Calculated properties

vdW-DF-cx run on Ga2Mg2O5 (space group R3m, rhombohedral) (remark: doubtful) finished: hole conductivity effective mass (directional harmonic mean) = 1.600 m_e
MS-B86bl run on AlO3Sn (space group P-31m, trigonal) finished: hole conductivity effective mass (directional harmonic mean) = 0.490 m_e
TASK run on Cl4LiSc (space group P2/m, monoclinic) (remark: doubtful) finished: hole conductivity effective mass (directional harmonic mean) = 2.378 m_e
AM05+U run on MnSbO2I (space group P21/m) (remark: not the ground state) finished: hole conductivity effective mass (directional harmonic mean) = 1.159 m_e, max. atomic spin moment m_s = 4.566 Bohr magnetons
r²SCAN+rVV10 run on OSY (space group Cmce, orthorhombic) finished: hole conductivity effective mass (directional harmonic mean) = 0.600 m_e
r²SCAN+D3(BJ) run on Br4ClI3 (space group Imm2, orthorhombic) (remark: doubtful: it relaxed to a cell whose proportions differ from the given one's by over 8%) finished: hole conductivity effective mass (directional harmonic mean) = 1.334 m_e, G_H = 4.92 GPa, Young's modulus E in the Hill approximation = 12.72 GPa, highest Γ-point phonon frequency of the simulation cell = 205.6 cm-1, enthalpy of mixing ΔH_mix from the Cmcm end members BrCl and BrI = -9.883 meV per atom, ν (Hill average) = 0.292
DFT-LDA run on CdO6PbSb2 (space group R3, rhombohedral) finished: hole conductivity effective mass (directional harmonic mean) = 2.366 m_e
GGA-PBEsol run on CaMgS2O8 (space group R-3) (remark: doubtful) finished: hole conductivity effective mass (directional harmonic mean) = 3.221 m_e
AM05 run on InN4PZn2 (space group I-4, tetragonal) (remark: doubtful) finished: hole conductivity effective mass (directional harmonic mean) = 0.970 m_e
r²SCAN+D3(BJ)-ATM run on O4PTa (space group Amm2, orthorhombic) (remark: doubtful) finished: hole conductivity effective mass (directional harmonic mean) = 1.710 m_e
GGA-PBEsol run on InLuO8P2 (space group I-4m2, tetragonal) (remark: doubtful) finished: hole conductivity effective mass (directional harmonic mean) = 2.859 m_e
r²SCAN+D4 run on CdSeTe4Zn4 (space group R3m, rhombohedral) finished: hole conductivity effective mass (directional harmonic mean) = 0.309 m_e
TASK run on Ag2S3SeSiSr (space group P1, triclinic) finished: hole conductivity effective mass (directional harmonic mean) = 0.403 m_e
r²SCAN run on La2SSe2 (space group Immm, orthorhombic) (remark: doubtful) finished: hole conductivity effective mass (directional harmonic mean) = 0.515 m_e
r²SCAN run on Ba2Al3InSe4Te4 (space group Pm) finished: hole conductivity effective mass (directional harmonic mean) = 0.692 m_e, highest Γ-point phonon frequency of the simulation cell = 390.6 cm-1, enthalpy of mixing ΔH_mix from the Cccm end members BaAl2Se2Te2 and BaIn2Se2Te2 = 5.970 meV per atom
HLE16 run on InGa2Al2N5 (space group Cm) (remark: doubtful) finished: hole conductivity effective mass (directional harmonic mean) = 1.163 m_e